| Formula | Symmetry | System | Theory | Calculated bandgap [eV] | lab value |
|---|---|---|---|---|---|
| La2Ag3AuSi4 | C222 | at 1.5 GPa | HSE12 | 0.0 | - |
| NaSr₂InBr₆ | R3, rhombohedral | - | r2SCAN | 3.7 | - |
| Ru₂CuAl₃ | Cmmm, orthorhombic | - | HSE06 | 0.0 | - |
| SrC2-II | C2/c | - | evGW0@r2SCAN | 4.5 | - |
| AuAlS₂ | Pccm, orthorhombic | - | GW (G₀W₀@HSE06) | 2.3 | - |
| Mg₃N₂ (trimagnesium dinitride) | R3̄c, rhombohedral | uniaxially strained by +1% along [0001], zero transverse strain | DD-PBE0 | 2.3 | unstrained Mg3N2 (anti-bixbyite, Ia-3): band gap = 2.8 eV |
| In₂GaTe₃ | P3̄m1, trigonal | biaxially strained by +2% in the (0001) plane | PBEsol | 0.0 | - |
| LaNi₃Cu₂ | P6/mmm, hexagonal | - | r2SCAN+rVV10 | 0.0 | band gap = 0 eV (Haucke compound, a metal, no gap) |